Sc2AuSi3 in Fmmm, no. 69 / DFT-r2SCAN / density of states at the Fermi level with spin-orbit coupling: 0.33 per eV per atom
Pt2AlO6 in Pnnm, no. 58 / DFT-r2SCAN / density of states at the Fermi level with spin-orbit coupling: 0.45 per eV per atom / cohesive energy with SOC: 4.74 eV per atom
NiPd3Sb12 in R-3 / r2SCAN+rVV10 / density of states at the Fermi level with spin-orbit coupling: 0.56 per eV per atom
HfNi4Pd in F-43m, no. 216 / DFT-r2SCAN / density of states at the Fermi level with spin-orbit coupling: 0.81 per eV per atom